Simulation summary

Co₃CuNi₄ [Cm] was studied in PBEsol, where its N(E) within ~0.2 eV of E_F equals 1.139 states/eV per atom, its spin polarization near the Fermi level equals -71.26 % and its largest local spin magnetic moment μ_spin equals 1.725 μ_B.

LiAgC₂ [P-6m2] (+3% biaxial strain parallel to (0001), zero out-of-plane strain) was studied in HSE12, where its CBM effective mass equals 0.37 m_e.

CTe₂ [Pnma] was studied in HSE06+D3, where its calculated minimum vertical band gap equals 1.847 eV and its directionally averaged hole effective mass (harmonic mean) equals 0.739 m_e.

Fe4PtPd [F-43m] (spins parallel) was studied in AM05, where its net spin moment equals 1.68 μ_B/atom.

Within vdW-DF3-opt1, Au₂In₂Sb [P-3m1] (-1% equibiaxial strain in (0001)) (remark: doubtful) is found to have a N(E) within ~0.2 eV of E_F of 0.377 states/eV per atom.

Within PBEsol, ordered Ta₀.₂₅Nb₀.₇₅As₀.₂₅P₀.₇₅ [Cm] (at p = 5 GPa) is found to have a N(E) within ~0.2 eV of E_F of 0.135 states/eV per atom.

In₂Al₅P₄As₃ [R3m] was studied in PET-MAD-S 1.6 (machine-learned potential) (remark: without LO-TO splitting), where its highest Γ-point phonon frequency equals 449 cm-1.

Within HSE06, BaPb [P-1] is found to have a calculated bandgap energy of 0.00 eV.

ordered Ta₀.₅Nb₀.₅VO₃ [R3] (non-spin-polarized) was studied in BLYP (remark: doubtful: it includes the strain energy of another functional's geometry), where its energy relative to the solution obtained from ferromagnetic initial spins equals 464.4 meV per V atom.

La₄Ga₂O [I4/mmm] was studied in MACE-MPA-0 (machine-learned potential), where its heat of formation equals -1.18 eV atom⁻¹.

Pb₅CdSe₆ [C2/m] was studied in PBEsol, where its heat of formation equals -0.52 eV atom⁻¹.

TiV₃Co₄Si₄ [Pm] was studied in r²SCAN, where its V/N equals 12.0 Å^3/atom.